Computed values

Na2AcPaSe4 (P2/m)
functional: r2SCAN+rVV10
product of resistivity and electron mean free path along the least favourable axis: 520 ×10⁻¹⁶ Ω m²

Sr2Pd5Ag12 (R-3m)
functional: r2SCAN meta-GGA
product of resistivity and electron mean free path along the least favourable axis: 20.0 ×10⁻¹⁶ Ω m²

Pd4Cu3In2 (C2/m)
functional: r2SCAN meta-GGA
product of resistivity and electron mean free path along the least favourable axis: 13.6 ×10⁻¹⁶ Ω m²

BaCu2SnGe (P4/nmm)
functional: r2SCAN meta-GGA
product of resistivity and electron mean free path along the least favourable axis: 20.6 ×10⁻¹⁶ Ω m²

Sc5RhGa4 (P4/mmm)
functional: r2SCAN meta-GGA
product of resistivity and electron mean free path along the least favourable axis: 30.8 ×10⁻¹⁶ Ω m²

CaPt7Sb2P2 (I4/mmm)
functional: r2SCAN meta-GGA
product of resistivity and electron mean free path along the least favourable axis: 24.6 ×10⁻¹⁶ Ω m²

HfMo2Be9 (R-3m)
functional: r2SCAN meta-GGA
product of resistivity and electron mean free path along the least favourable axis: 59.2 ×10⁻¹⁶ Ω m²

Ca2Ag5Zn4 (Fmmm)
functional: r2SCAN meta-GGA
product of resistivity and electron mean free path along the least favourable axis: 16.9 ×10⁻¹⁶ Ω m²

Pd12AgAl3 (P4/mmm)
functional: r2SCAN meta-GGA
product of resistivity and electron mean free path along the least favourable axis: 14.2 ×10⁻¹⁶ Ω m²

Sr2NiIr2 (Immm)
functional: r2SCAN meta-GGA
product of resistivity and electron mean free path along the least favourable axis: 188 ×10⁻¹⁶ Ω m²

CoNiPd2 (P4/mmm)
functional: r2SCAN meta-GGA
product of resistivity and electron mean free path along the least favourable axis: 7.94 ×10⁻¹⁶ Ω m²
charge-current spin polarization Pj: 28 %

AcPtSn2 (Cmcm)
functional: r2SCAN meta-GGA
product of resistivity and electron mean free path along the least favourable axis: 40.0 ×10⁻¹⁶ Ω m²

YZr2N3 (P-3m1)
functional: r2SCAN meta-GGA
product of resistivity and electron mean free path along the least favourable axis: 14.9 ×10⁻¹⁶ Ω m²

Ti5Nb (Cmmm)
functional: r2SCAN meta-GGA
product of resistivity and electron mean free path along the least favourable axis: 17.4 ×10⁻¹⁶ Ω m²

Y6Te3Se2 (R-3m)
functional: r2SCAN+rVV10
product of resistivity and electron mean free path along the least favourable axis: 84.8 ×10⁻¹⁶ Ω m²
charge-current spin polarization Pj: 23 %

BaYAu2 (P4/mmm)
functional: r2SCAN meta-GGA
product of resistivity and electron mean free path along the least favourable axis: 12.9 ×10⁻¹⁶ Ω m²

PtAuSn6 (C2/m)
functional: r2SCAN meta-GGA
product of resistivity and electron mean free path along the least favourable axis: 27.1 ×10⁻¹⁶ Ω m²

BaCu2In5 (Immm)
functional: r2SCAN meta-GGA
product of resistivity and electron mean free path along the least favourable axis: 22.5 ×10⁻¹⁶ Ω m²

Sc2ZnP (Amm2)
functional: r2SCAN meta-GGA
product of resistivity and electron mean free path along the least favourable axis: 27.4 ×10⁻¹⁶ Ω m²

PdPt7Si2 (I4/mmm)
functional: r2SCAN meta-GGA
product of resistivity and electron mean free path along the least favourable axis: 20.4 ×10⁻¹⁶ Ω m²

YMgPd5As2 (P4/mmm)
functional: r2SCAN meta-GGA
product of resistivity and electron mean free path along the least favourable axis: 28.0 ×10⁻¹⁶ Ω m²

HfPd4Au5 (P-1)
functional: r2SCAN meta-GGA
product of resistivity and electron mean free path along the least favourable axis: 22.7 ×10⁻¹⁶ Ω m²

ScTi2PtN (I4/mcm)
functional: r2SCAN meta-GGA
product of resistivity and electron mean free path along the least favourable axis: 37.5 ×10⁻¹⁶ Ω m²

CaAuBi (R3m)
functional: r2SCAN+rVV10
product of resistivity and electron mean free path along the least favourable axis: 57.4 ×10⁻¹⁶ Ω m²

Li4RhIrGa2 (P-4m2)
functional: r2SCAN meta-GGA
product of resistivity and electron mean free path along the least favourable axis: 12.7 ×10⁻¹⁶ Ω m²

Au2BiAs (R-3m)
functional: r2SCAN meta-GGA
product of resistivity and electron mean free path along the least favourable axis: 13.5 ×10⁻¹⁶ Ω m²

Co9Ge4B2 (I-42m)
functional: r2SCAN meta-GGA
product of resistivity and electron mean free path along the least favourable axis: 36.3 ×10⁻¹⁶ Ω m²
charge-current spin polarization Pj: 78 %

CaPtIn6 (P4/mmm)
functional: r2SCAN meta-GGA
product of resistivity and electron mean free path along the least favourable axis: 20.6 ×10⁻¹⁶ Ω m²

La4RuGa (C2/c)
functional: r2SCAN meta-GGA
product of resistivity and electron mean free path along the least favourable axis: 46.4 ×10⁻¹⁶ Ω m²
charge-current spin polarization Pj: 18 %

Ag3Bi4S8 (C2/m)
functional: r2SCAN meta-GGA
product of resistivity and electron mean free path along the least favourable axis: 49.1 ×10⁻¹⁶ Ω m²

Mg5Pt6Sn (Cmmm)
functional: r2SCAN meta-GGA
product of resistivity and electron mean free path along the least favourable axis: 22.6 ×10⁻¹⁶ Ω m²

AcURu2 (R-3m)
functional: r2SCAN meta-GGA
product of resistivity and electron mean free path along the least favourable axis: 43.2 ×10⁻¹⁶ Ω m²
charge-current spin polarization Pj: -16 %